DFT results

crystal	space group	method	formation enthalpy [eV per atom]
indium bismuth oxide InBiO2	#166	r²SCAN	-1.35